When a Ga atom (bonded to 4 O at 1.80 to 1.87 Å) in amorphous Ga-Zn oxide (Ga:Zn = 1:1) (defect-free, quenched sample 1) is calculated with DFT (r2SCAN) (remark: such values missed their lab check; a learned potential made the glass), the ⁷¹Ga quadrupole coupling constant (C_Q) is 16.5 MHz and the quadrupole asymmetry parameter η is 0.71.
We ran r²SCAN + transition-state theory with a kT/h prefactor on an undercoordinated C atom with three Si neighbours near the interface of 4H-SiC/SiO2 on the polar faces of the 4H-SiC (0.8 Å into the 4H-SiC from interface 2, the C face, (000-1), of 4H-SiC against SiO2, total charge 0, reaction: C-F + H2O → C-OH + HF) (remark: one path at one site in one model; an end point may not be fully relaxed; the reactants have a lower arrangement; not checked against measurements) and found that its base-10 logarithm of the zero-point-corrected forward rate in s⁻¹ at 125 °C is -34.7 and its base-10 logarithm of the zero-point-corrected forward rate in s⁻¹ at 400 °C is -15.0.
When a C atom (in C2H5; bonded to 2 H and C, and to Si of the surface) of reacted GaEt3 (split into C4H10Ga (on O) and C2H5 (on Si)) on SiO2 (amorphous, dried, strained and exposed Si, free OH: 1.4/nm²) (adsorbate coverage of 0.69 per nm²) is calculated with HSE06 ΔSCF on r²SCAN+rVV10 geometries (remark: its lab check passed, but had no case like this; one small patch, and a learned potential made the glass; the surface is metastable, as it has a lower form; other products may be lower), the C 1s binding energy (referenced to the vacuum level of the adsorbate-free surface, calibrated to one measured line) is 290.38 eV.
We ran ωB97X-D3(BJ) on gaseous InMe2(tBu)⁻ (doublet, anion of: (tert-butyl)dimethylindium) and found that its q_Hirshfeld(In) is 0.13 e, its Hirshfeld partial charge on each Me ligand is -0.35 e, its Hirshfeld charge on the tert-butyl group is -0.42 e, its Hirshfeld spin density on In is 0.71, its Hirshfeld fragment spin population per methyl ligand is 0.08 and its Hirshfeld spin population on the tert-butyl ligand is 0.12.
We ran LAK on r²SCAN geometries on an O atom (bonded to 2 In and 1 Zn; 3.52 Å from the defect) at an O vacancy holding two H (charge 0; as two H on metals; the missing O was bonded to 2 In and 2 Zn; nearest metals Zn at 1.9 Å, In at 2.1 Å, In at 2.2 Å, Zn at 3.0 Å and Zn at 3.3 Å) in amorphous In-Zn-O with In:Zn = 1:2 (remark: such values missed their lab check; a learned potential made the glass) and found that its electric quadrupole coupling constant C_Q of the O-17 nucleus is 3.91 MHz.
When polar Pca2₁ ZrO2 with cation-site fractions of 3.12% Y and 3.12% Ta (zero pressure, single Zr30YTaO64 SQS realization, uniform (no nucleation or domain walls) switching through the tetragonal phase) is calculated with HSE06 on r²SCAN+rVV10 geometries (remark: not checked against measurements), the ferroelectric switching barrier is 37.9 meV per formula unit.
We ran CCSD(T)//ωB97X-D3(BJ) on the BiI2 + I channel of gas-phase BiI3 dissociation (remark: not checked against measurements) and found that its bond dissociation energy (BDE) at 0 K is 1.82 eV.
When Si on As's site at the Ga core of the 30° Shockley partial in GaAs (F-43m) (Burgers vector 1/6⟨112⟩, line along ⟨110⟩, glide plane (111), core structure: glide set, with its core atoms paired along the line, one defect per 16.0 Å of line) is calculated with DFT (r2SCAN) (remark: this method missed its lab check in Si; only the best place tried, as it's hardly bound or is repelled; includes the potential of a charged line, which depends on the cell), the Eb to the dislocation (Eb > 0 attractive), EF at midgap, q_core = +1, q_bulk = -1 is -0.06 eV.
When interstitial N in beta-Si3N4 (P63/m) (charge -2, spin 1/2, about C1 symmetry, nucleus: N with 3 Si at 1.76 to 1.83 Å, part of the defect and with the most spin) is calculated with hybrid DFT (HSE06) (remark: this charge is never the stable one), the p-projected spin magnetization within the atom's PAW sphere is 0.386 electrons.
When N_{O} in rocksalt magnesium monoxide (charge +1, spin 1, about D3d symmetry, nucleus: O with 6 Mg at 2.08 to 2.11 Å, 2.98 Å from the atom with the most spin, mean of 6 alike) is calculated with DD-PBE0 on HSE06 geometries, the ¹⁷O isotropic hyperfine coupling constant is 0.01 MHz, the anisotropic ¹⁷O hyperfine coupling constant b (A∥ = a + 2b) is -1.19 MHz, the ¹⁷O quadrupolar coupling constant CQ is 0.22 MHz and the Voronoi atomic spin population ρ is 0.009 electrons.
When a Zn atom (bonded to 5 O; 3.81 Å from the defect) at an O vacancy (charge +2; the missing O was bonded to 1 Ga and 2 Zn; nearest metals Zn at 2.0 Å, Zn at 2.0 Å, Ga at 2.6 Å, Ga at 2.9 Å and In at 3.7 Å) in InGaZnO4 with an amorphous structure is calculated with LAK on r²SCAN geometries (remark: such values missed their lab check; a learned potential made the glass; includes a lasting rearrangement of the glass), the zinc-67 quadrupolar coupling C_Q is -25.5 MHz.
When vanadium incorporated on the indium sublattice in zincblende indium monophosphide (F-43m) (charge q = 0, 2S = 2) is calculated with HSE06 (partly with r²SCAN force constants) + T-matrix and Boltzmann transport (remark: the same calculation in r2SCAN missed its lab check; leaves out scattering by the defect's spin or reorientation), the lattice thermal conductivity (LTC) with 1 × 10^17 defects/cm^3 at room temperature is 71.6 W/mK, the lattice component of the thermal conductivity at room temperature with 1 × 10¹⁸ defects per cm³ is 70.6 W/mK, the phononic thermal conductivity at room temperature with 1 × 10¹⁹ defects per cubic centimetre is 63.3 W/mK, the phonon thermal conductivity at room temperature and a defect density of 1 × 10²⁰ cm⁻³ is 37.3 W/mK and the κL at room temperature with 1 × 10²¹ defects/cm³ is 15.2 W/mK.
When the gas-phase dissociation Ni(O2CH)2⁻ → Ni(O2CH) + O2CH⁻ is calculated with ωB97M-V//ωB97X-D3(BJ) (remark: not checked against measurements), the dissociation energy (T = 0 K) is 2.63 eV.
We ran ωB97M-V//r²SCAN+rVV10 on the etch reaction HfF4(s) + HCl(g) → HfF3Cl(g) + HF(g) of periodic bulk crystal of HfF4 (C2/c) (remark: only r2SCAN+rVV10 has a lab check's verdict) and found that its overall reaction energy per removed atom is 2.95 eV.
When one Ar atom in amorphous-phase Si4O5N2 (TS at one cell's bottleneck, 7 Si/3 N/4 O ring, center 2.16 Å from nearest undisplaced glass atom, min. contact Ar–O 2.50 Å) is calculated with r²SCAN+rVV10 (remark: a learned potential made the glass), the Bader charge on Ar is -0.02 e, the displacement of the most displaced atom of the amorphous host is 0.46 Å and the glass-network distortion energy ΔE_dist is 0.95 eV.
When gaseous SiH2Br2 (partial pressure 10 Pa in 100 Pa of N2) is calculated with unimolecular rate theory on r²SCAN-D4//PBE0-D3(BJ) (remark: the same calculation in ωB97M-V missed its lab check on main-group rates), the log₁₀ of the overall single-step unimolecular decomposition rate (s⁻¹) at 100 °C is -24.8, the log₁₀ of the overall single-step unimolecular decomposition rate (s⁻¹) at 200 °C is -16.7, the log₁₀ of the overall single-step unimolecular decomposition rate (s⁻¹) at 300 °C is -11.5, the log₁₀ of the overall single-step unimolecular decomposition rate (s⁻¹) at 400 °C is -7.9 and the temperature giving a total first-order rate constant of 0.01 s⁻¹ for one-step unimolecular decomposition is 685 °C.